Calculated properties

## CoIr₂Ta (space group Ama2, #40)
WC results
theoretical bandgap energy: 0.00 eV

## Cu₂RuSc₄Zn (space group R3̄m, #166), keeping the Sc₄RuPd₂Zn lattice
DFT-r2SCAN results
theoretical bandgap energy: 0.00 eV

## In₄P₄SeZn (space group R3m, #160), under biaxial strain of +1.6% in the (0001) plane
MS1 results
theoretical bandgap energy: 0.92 eV

## Fe₁₁Ir₄Mn (space group Pm3̄m, #221), under biaxial strain of +1.6% in the (001) plane
OFR2 results
theoretical bandgap energy: 0.00 eV

## Ba₃Nb₂O₉Sr (space group P3̄m1, #164), uniaxially strained by +1.2% along [112̄0]
DFT-HSE06 results
theoretical bandgap energy: 4.41 eV

## Li2NaTaSe2S2 (space group Fmm2)
evGW@r2SCAN results
theoretical bandgap energy: 4.64 eV

## W2VSe4Te2 (space group P3m1)
HSE06+D3(BJ) results
remark: doubtful
theoretical bandgap energy: 0.43 eV

## AlMg₂Y₃ (space group P3̄m1, #164)
DFT-r2SCAN results
theoretical bandgap energy: 0.00 eV

## Cs₂HfNa₂Se₄ (space group C222, #21)
DFT-HSE06 results
theoretical bandgap energy: 3.39 eV

## AlCoIr (space group F4̄3m, #216), moments aligned ↑↑↓
WC results
theoretical bandgap energy: 0.00 eV

## As₂F₂O₆Zr (space group P3̄m1, #164), uniaxially strained by +2.4% along [0001]
evGW0@r2SCAN results
theoretical bandgap energy: 7.37 eV

## AuCsTe₃U (space group Cmcm, #63), under biaxial strain of +2.4% in the (010) plane
DFT (LDA) results
theoretical bandgap energy: 0.00 eV